{"formula": "Li2NpO4", "sg": "Pnma", "xc": "r²SCAN", "b-axis electron effective mass [m0]": 1.9, "electron effective mass along c [m0]": 2.3}
{"formula": "La2Ir5B2", "sg": "R-3m", "xc": "r²SCAN", "N(E_F) including spin-orbit coupling [per eV per atom]": 0.31, "SOC-corrected cohesive energy [eV atom⁻¹]": 6.53}